Compound	Symmetry	System	Method	Result
YCo2Si	Cmcm	-	PBEsol	density of states within about 0.4 eV of the Fermi level 0.751 states/eV per atom
Cd1 Mg1 Te2	P-3m1	superlattice with 1/1 periodicity	r2SCAN	density 5.928 g/cm³; mean distance to the nearest neighbour 3.003 Å; lattice constant a 4.273 Å; lattice constant c 6.944 Å; mean distance from Mg to its 6 nearest neighbours 2.990 Å; mean distance from Cd to its 6 nearest neighbours 3.043 Å
Pd2AuSn	Fm-3m	-	r2SCAN	volume 17 Å³/atom
Hf1 Mn2 Nb1	P4/mmm	-	PBEsol+DMFT	largest lasting moment of a d shell in the paramagnet 0.331 μB; largest instantaneous moment of a d shell 1.892 μB; mass enhancement of the quasiparticles 1.393